First-principles data

* Be1 F6 Hg1 Rb1 [C2]: r2SCAN hole mass (at 12° from a) 14 m_e, hole mass (at 12° from the normal to the ab plane) 21 m_e
* Sr2PtH6 [Cmce]: r2SCAN mean Bader charge (Sr) 1.52 e, mean Bader charge (Pt) -0.37 e, mean Bader charge (H) -0.45 e
* Al2 Pt3 Sr3 [Pnma]: r2SCAN formation energy -1.0 eV/atom
* ordered RbBa₀.₅Sr₀.₅Cl₃ [P2₁/c]: HSE06 calculated least direct gap 6.69 eV, calculated band gap with spin-orbit coupling 6.67 eV
* As6 Co1 Mn1 [C2/m]: r2SCAN formation energy -0.2 eV/atom
* Cu2 In1 Pt3 [Cmmm]: r2SCAN interband ε2 (3 eV) 12, interband ε2 (5 eV) 5.9
* Ir2 Sn1 Y2 [C2/c]: r2SCAN reflectance (450 nm) 45 %, reflectance (550 nm) 46 %, reflectance (633 nm) 47 %, reflectance (650 nm) 47 %
* Ga2 Pt1 Sr1 [Cmcm]: r2SCAN permittivity at 633 nm (ε1) -7.2, permittivity at 633 nm (ε2) 17
* Ca1 In4 Pd1 [Pmma]: r2SCAN mean Bader charge (Ca) 1.38 e, mean Bader charge (Pd) -0.98 e, mean Bader charge (In) -0.10 e
* C2H8AgN2O4Re [P-1]: r²SCAN+rVV10 shifted to the HSE06 gap refractive index at long wavelengths 1.83, electronic permittivity 3.36, refractive index at 589 nm 1.87, birefringence at long wavelengths 0.019, birefringence at 589 nm 0.023, Abbe number 30
* Fe5 P3 Tb1 [Pnma]: r2SCAN largest spin moment within a sphere without 4f moments 2.91 μB, mean spin splitting in the top 1 eV of filled states 0.023 eV, mean spin splitting in the bottom 1 eV of empty states 0.015 eV, best other order less best altermagnet 26 meV per magnetic atom
* Cu1 Ga2 Pd3 [Ibam]: r2SCAN electrons per atom (filled shells, Ga 4p) 2.1, band centre from the Fermi level (filled shells, Ga 4p) -3.59 eV
* Ra2GdNpO6 [Fm-3m]: r²SCAN+U mean Bader basin volume (Ra) 27.5 Å³, mean Bader basin volume (Gd) 14.0 Å³, mean Bader basin volume (Np) 14.6 Å³, mean Bader basin volume (O) 15.0 Å³
* La1 Ru1 Y1 [P2₁/c]: r2SCAN absorption of a small sphere in water (400 to 700 nm) 14 μm²/μm³, absorption of a small sphere in water (700 to 1350 nm) 5.6 μm²/μm³
* LiCa2LaSe4 [P2/m]: r²SCAN + SOC valence split off energy 0.37 eV, valence spin splitting 0.00 meV, valence spin splitting coefficient α 0.00 eV Å, conduction spin splitting 0.00 meV, conduction spin splitting coefficient α 0.00 eV Å
* NiRuZnAl [Pmmm]: r2SCAN reflectance (450 nm) 51 %, reflectance (550 nm) 53 %, reflectance (633 nm) 54 %, reflectance (650 nm) 55 %